Calculated properties

When single V atom on unsupported 1H-phase MoSe2 monolayer with a Mo vacancy and three of the Se atoms bonded to it also missing, cut from the upper face is calculated with rev-vdW-DF2 on r2SCAN+rVV10 geometries (remark: the same calculation in r2SCAN+rVV10 missed its lab check), the binding energy (at its deepest site, against the free atom, positive if bound) is 6.30 eV, the energy relative to the free atom (at the transition state for passing through) is -5.53 eV, the energy relative to an adatom on the pristine sheet (at its deepest site) is -4.14 eV and the energy relative to an adatom on the pristine sheet (at the transition state for passing through) is -3.37 eV. When one Ta atom on free-standing pristine monolayer 1T-SnS2 is calculated with HSE06+rVV10 on r2SCAN+rVV10 geometries (remark: the same calculation in r2SCAN+rVV10 missed its lab check; a lower state that displaces an atom of the sheet isn't counted), the binding energy (at its deepest site, against the free atom, positive if bound) is 6.99 eV. We ran HSE06+rVV10 on r2SCAN+rVV10 geometries on single Nb atom on unsupported 1H-phase MoSe2 monolayer with a Mo vacancy and three of the Se atoms bonded to it also missing, cut from the upper face (remark: the same calculation in r2SCAN+rVV10 missed its lab check) and found that its binding energy (at its deepest site, against the free atom, positive if bound) is 8.06 eV, its energy relative to the free atom (at the transition state for passing through) is -7.90 eV, its energy relative to an adatom on the pristine sheet (at its deepest site) is -5.79 eV and its energy relative to an adatom on the pristine sheet (at the transition state for passing through) is -5.63 eV. When the Zn_Cu-H_i pair in copper (Fm-3m, no. 225) (2.03 Å pair in a 108-site cell, 4 host atoms common to both first shells, H–Cu coordination number 5) is calculated with RPBE on rescaled r2SCAN geometries (remark: not checked against measurements), the binding energy (positive if they attract) is -0.117 eV.